Computed values

| Crystal | Symmetry | Case | Theory | Remark | Result |
|---|---|---|---|---|---|
| hydroxylated α-cristobalite SiO₂(101) (single silanols, 4.9 OH/nm²) | - | loss peak (mostly the O-H stretch of weakly hydrogen-bonded OH bonded to Si) in the infrared difference spectrum (after less before, reacting groups only, field normal to the surface, 20 cm-1 line width) of the step O-H* + SiMe2(NMe2)2 → O-SiMe2(NMe2)* + HNMe2, 1.6 nm² cell | r²SCAN+rVV10 | such values missed their lab check in r2SCAN+rVV10; the product may have lower forms | harmonic frequency 3696 cm^-1 |
| otherwise hydrogen-terminated Ge(110) surface | - | band of the umbrella of SiH3 bonded to Ge (one mode per cell) at the reacting site after the step SiH4(g) → SiH3* + H* (at two bonded surface atoms (bare Ge and bare Ge)), 1.4 nm² cell | r²SCAN+rVV10 | the product may have lower forms | harmonic frequency 853 cm^-1; ω_harm (D in place of H) 631 cm^-1 |
| Si(100)-(2×1), with one H on each dimer atom | - | band of the symmetric C-H stretch of CH2 bonded to C and Si (mixed with the symmetric C-H stretch of CH2 bonded to two C; one mode per cell) at the reacting site after the step Si-H* + Si(nPr)Cl3 → Si-Si(nPr)Cl2* + HCl, 1.2 nm² cell | PBEsol | the product may have lower forms | harmonic frequency 2930 cm^-1 |
| β-Si3N4(0001) with 6.0 NH2 and 6.0 NH per nm² | - | band of the antisymmetric N-H stretch of NH2 bonded to Si (one mode per cell) at the reacting site after the step Mo(CO)6 → Mo(CO)5* + CO, 1.5 nm² cell | r²SCAN+rVV10 | such values missed their lab check in r2SCAN+rVV10; the product may have lower forms | harmonic frequency 3576 cm^-1; anharmonic wavenumber estimated from a Morse potential 3419 cm^-1; ω_harm (D in place of H) 2633 cm^-1 |
| 4H-SiC | - | sulfur at the carbon position paired with interstitial hydrogen, 4H polytype, charge +1, Cs symmetry, local vibrational mode: the 3rd highest of 3 | r2SCAN | - | harmonic vibrational frequency 1317 cm^-1 |
| fluorinated monoclinic HfO2(-111), with 18.3 F per nm² | - | band of the Hf-F stretch of F bonded to three Hf (mixed with the skeletal bend at Hf bonded to five F and four O; skeletal bend at Hf bonded to four F and three O; 5 modes per cell), 1.3 nm² cell | rev-vdW-DF2 | such values missed their lab check in r2SCAN+rVV10; less sure, as it couples to atoms that were held | intensity-weighted band centre (harmonic) 368 cm^-1 |
| rhombohedral AlLaO₃ | - | interstitial hydrogen, charge +1, C1 symmetry, local vibrational mode: the 2nd highest of 3, a bend or wag of H across its bond to O | HSE06 at r²SCAN's lattice | - | harmonic vibrational frequency 1149 cm^-1 |
| gaseous SiI3⁻ | - | singlet, anion of: triiodosilyl radical | ωB97X-D3(BJ) | - | vibrational wavenumber in the harmonic approximation (mode 1 out of 6, lowest first) 67 cm^-1; vibrational wavenumber in the harmonic approximation (mode 2 out of 6, lowest first) 67 cm^-1; vibrational wavenumber in the harmonic approximation (mode 3 out of 6, lowest first) 95 cm^-1; vibrational wavenumber in the harmonic approximation (mode 4 out of 6, lowest first) 303 cm^-1; vibrational wavenumber in the harmonic approximation (mode 5 out of 6, lowest first) 303 cm^-1; vibrational wavenumber in the harmonic approximation (mode 6 out of 6, lowest first) 320 cm^-1 |
| rock-salt MgO | - | boron at the magnesium position paired with interstitial hydrogen, charge +2, Cs symmetry, local vibrational mode: the highest of 7, mainly a stretch of O-H | RPBE at r²SCAN's lattice | - | harmonic vibrational frequency 3425 cm^-1 |
| AlN(10-10), with one NH2 on each top Al and one H on each top N | - | loss peak (mostly the antisymmetric N-H stretch of weakly hydrogen-bonded NH2 bonded to Al) in the infrared difference spectrum (after less before, reacting groups only, field normal to the surface, 20 cm-1 line width) of the step N-H* + MoO2Cl2 → N-MoO2Cl* + HCl, 0.9 nm² cell | r²SCAN+rVV10 | the product may have lower forms | harmonic frequency 3555 cm^-1 |
| gaseous PbBr3⁻ | - | singlet, anion of: lead tribromide | ωB97X-D3(BJ) | - | vibrational wavenumber in the harmonic approximation (mode 1 out of 6, lowest first) 54 cm^-1; vibrational wavenumber in the harmonic approximation (mode 2 out of 6, lowest first) 56 cm^-1; vibrational wavenumber in the harmonic approximation (mode 3 out of 6, lowest first) 65 cm^-1; vibrational wavenumber in the harmonic approximation (mode 4 out of 6, lowest first) 181 cm^-1; vibrational wavenumber in the harmonic approximation (mode 5 out of 6, lowest first) 181 cm^-1; vibrational wavenumber in the harmonic approximation (mode 6 out of 6, lowest first) 198 cm^-1 |
| ZnGaInO₄ | P2/m, no. 10 | silicon at the gallium position paired with an indium vacancy, Ga and Zn ordered in rows, charge -2, C1 symmetry, local vibrational mode: the highest of 4, mainly a stretch of O-Si | PBEsol at r²SCAN's lattice | its lab check passed, but had no case like this | harmonic vibrational frequency 877 cm^-1 |
| H-terminated Si₀.₅Ge₀.₅(100)-(2×1) (one H per dimer atom) | - | band of the Si-H stretch of SiH bonded to two Ge and Si (one mode per cell) at the reacting site before the step Si-H* + MoO2Cl2 → Si-MoO2Cl* + HCl, 1.2 nm² cell | PBEsol | one random arrangement of the alloy | harmonic frequency 2093 cm^-1 |
| (0001)-oriented α-Al₂O₃ with a hydroxylated surface (15.3 bridging OH sites/nm²) | - | band of the skeletal bend at CH bonded to two C and Hf (mixed with the skeletal bend at Hf bonded to six C and four O; bend of CH bonded to two C and Hf; the higher in wavenumber of 2 such; one mode per cell) at the reacting site after the step O-H* + Hf(MeCp)2Me(OMe) → O-Hf(MeCp)2(OMe)* + CH4, 1.4 nm² cell | PBEsol | such values missed their lab check in r2SCAN+rVV10; the product may have lower forms | harmonic frequency 841 cm^-1 |